Computed values

C on O's site near the interface of amorphous SiO2 on amorphous InGaZnO4 (model 2), 2.0 Å into the amorphous InGaZnO4 from interface 1 by r²SCAN (remark: one site in one model; a metastable level in HSE06; the glass itself may hold the carrier; a nearby site is lower; a lower state of another sort isn't counted; includes a wider rearrangement of the stack; the same calculation in HSE06 missed its lab check) -> (+2/+1) charge transition level above the a-InGaZnO4 VBM 1.37 eV
V_O with added Cl near the a-Al2O3/a-InGaZnO4 interface, 6.4 Å into the amorphous InGaZnO4 from interface 1 by HSE (remark: one site in one model; a metastable level; includes a wider rearrangement of the stack; this method missed its lab check) -> (+3/+2) charge transition level above the a-InGaZnO4 VBM 1.08 eV